Computed values

Q: What does r²SCAN+rVV10 give for a sodium adatom on zinc (0001)?
A: The distance to the nearest Zn atom (at its lowest site) is 2.91 Å, the height above the clean surface's outermost atom (at its lowest site) is 2.33 Å, the Bader charge (at its lowest site) is 0.85 e and the magnitude of its Hirshfeld spin moment (at its lowest site) is 0.00 μB.